{"compound": "scandium gallium aluminum nitride (ScGaAl2N4)", "space_group": "No. 156", "system": "-1.5% uniaxial deformation along [0001], cell otherwise fixed", "method": "HSE06+BSE", "Eb^exc of the direct-exciton ground state [eV]": 0.348, "lowest dipole-allowed exciton energy [eV]": 3.988, "n_BSE(589 nm)": 2.435}
{"compound": "W2IrNi", "space_group": "Pmm2", "system": "-1.5% uniaxial strain along [100]", "method": "HSE06", "calculated electronic band gap [eV]": 0.00}
{"compound": "15R-carborundum", "system": "external pressure of 5 GPa", "method": "HSE06", "calculated electronic band gap [eV]": 2.86, "observed": "SiC (15R, R3m) at ambient pressure: band gap 2.9 eV (indirect)"}
{"compound": "barium strontium scandium selenide (BaSrSc2Se6)", "space_group": "No. 8", "method": "r2SCAN", "calculated Eg (direct) [eV]": 2.152}